Computed values

compound & case & theory & lowest E$_{f}$(Fe_Nb + Nb_Fe) [eV] \\
\hline
half-Heusler FeNbSb & elements: Fe and Nb & r2SCAN & 4.01 \\